DFT results

| Crystal | System | Method | Magnetization integrated over the atomic spheres of the OH at 5.94 fs [μ_B] | Magnetization integrated over the atomic spheres of the OH at 12.77 fs [μ_B] | Magnetization integrated over the atomic spheres of the OH at 21.07 fs [μ_B] | Magnetization integrated over the atomic spheres of the OH at 30.07 fs [μ_B] | Magnetization integrated over the atomic spheres of the OH at 43.57 fs [μ_B] | Magnetization integrated over the atomic spheres of the OH at 57.02 fs [μ_B] |
|---|---|---|---|---|---|---|---|---|
| rearranged form of bare monoclinic HfO2(001), then modified (added HCl: 0.9 per nm²) | recoil ejection of OH from the surface, kick along the outward normal to the group OH as a whole, which has 2 O-Hf bonds to the surface and whose O lies 0.94 Å below the highest atom, 1.06 nm² cell at 0 K, one trajectory after a recoil of 7.646 eV | r²SCAN molecular dynamics | 0.00 | 0.00 | 0.00 | 0.00 | 0.50 | 0.54 |